Simulation summary

When Sc3GaN4 in Pm-3m is calculated with MACE-MPA-0 (machine-learned potential), the formation energy is -1.43 eV/atom. When AlBNP in P-6m2 is calculated with LDA, the formation energy is -0.54 eV/atom.